Computed values

| Crystal | Space group | Functional | Calculated smallest direct gap [eV] |
|---|---|---|---|
| tetragonal Mg2BaAs2 | #139 | TASK | 2.183 |